Formula & Space group & Case & lab value & Method & Theoretical lowest direct bandgap [eV] \\
\hline
10H-zinc sulphide & - & biaxially strained by -2.4% in the (0001) plane & unstrained ZnS (β, F-43m): band gap 3.6 eV (0 K) & HSEsol & 3.275 \\
Ca2 S1 Se1 & P4/mmm & biaxially strained by -0.75% in the (001) plane & - & LAK & 2.916 \\
scandium hafnium tantalum oxide (ScHfTaO6) & P42nm & - & - & BEEF-vdW & 3.578 \\
scandium indium gallium nitride (Sc2InGaN4) & Cmmm & biaxially strained by +1.2% in the (100) plane & - & BLYP & 0.279 \\